First-principles data

Tl2Pb6Te7 in Fm-3m was studied in r2SCAN+rVV10, where its energy of formation equals -0.3 eV/atom.